Simulation summary

We ran r²SCAN on bulk GaN (P63mc) in which titanium occupies 2.78% of the gallium positions (impurity density 1.2×10²¹ cm⁻³) (periodic array of neutral dopants, at the undoped r2SCAN lattice, site symmetry m) (remark: not checked against measurements; another form is close in energy, and other methods may prefer it; dopant states pin the Fermi level, so the carrier count is an estimate) and found that its Δ<sub>SOC</sub>(E<sub>F</sub> − E<sub>C</sub>) for the undoped host with rigid bands at the same electron concentration n is 0.001 eV. We ran r²SCAN on Si-doped InSb (F-43m, 4.5×10²⁰ cm⁻³, 3.12% of Sb sites substituted) (periodic array of neutral dopants, at the undoped r2SCAN+rVV10 lattice) (remark: not checked against measurements) and found that its Δ(E<sub>V</sub> − E<sub>F</sub>) due to SOC for the undoped host with rigid bands at the same hole concentration p is 0.161 eV. When Se-site-doped 2H-MoSe<sub>2</sub> (P63/mmc) with an atomic ratio Sb/(Se + Sb) of 2.08% (6.7×10²⁰ cm⁻³) (bulk layered crystal, periodic array of neutral dopants, at the undoped r2SCAN+rVV10 lattice) is calculated with r2SCAN on r2SCAN+rVV10 geometries (remark: not checked against measurements), the Δ(E<sub>V</sub> − E<sub>F</sub>) due to SOC for the undoped host with rigid bands at the same hole concentration p is 0.000 eV. We ran r2SCAN on r2SCAN+rVV10 geometries on γ-InSe (R3m) with P on 6.25% of the Se sites (1.1×10²¹ cm⁻³) (bulk layered crystal, periodic array of neutral dopants, site beside 3 In (in its layer's lower half, along z), at the undoped r2SCAN+rVV10 lattice, site symmetry 3m) (remark: not checked against measurements; another form is close in energy, and other methods may prefer it) and found that its Δ(E<sub>V</sub> − E<sub>F</sub>) due to SOC for the undoped host with rigid bands at the same hole concentration p is 0.014 eV. We ran r²SCAN on β-Ga2O3 (C2/m) with Nb on 1.67% of the Ga sites (6.3×10²⁰ cm⁻³) (periodic array of neutral dopants, site beside 6 O, at the undoped r2SCAN lattice, site symmetry m) (remark: not checked against measurements; dopant states pin the Fermi level, so the carrier count is an estimate) and found that its Δ<sub>SOC</sub>(E<sub>F</sub> − E<sub>C</sub>) for the undoped host with rigid bands at the same electron concentration n is 0.000 eV. We ran r²SCAN on AlP (F-43m) with Te on 1.56% of the P sites (3.8×10²⁰ cm⁻³) (periodic array of neutral dopants, at the undoped r2SCAN lattice) (remark: not checked against measurements) and found that its Δ<sub>SOC</sub>(E<sub>F</sub> − E<sub>C</sub>) for the undoped host with rigid bands at the same electron concentration n is 0.000 eV.